Simulation summary

[HSE06 hybrid DFT] InAl3As4 (P-43m), Au on Al's site, an ordered alloy: distance from the Au atom to its nearest neighbour, As (charge +1) = 2.51 Å, displacement of the Au atom from the lattice site (charge +1) = 0.08 Å, distance from the Au atom to its nearest neighbour, As (charge 0) = 2.52 Å, displacement of the Au atom from the lattice site (charge 0) = 0.00 Å, distance from the Au atom to its nearest neighbour, As (charge -1) = 2.53 Å, displacement of the Au atom from the lattice site (charge -1) = 0.01 Å
[DD-RSH-CAM] α-arsenic telluride (C2/m), interstitial Au (remark: this charge state isn't settled): distance from the Au atom to its nearest neighbour, As (charge +1) = 2.60 Å, distance from the Au atom to its nearest neighbour, As (charge -1) = 2.56 Å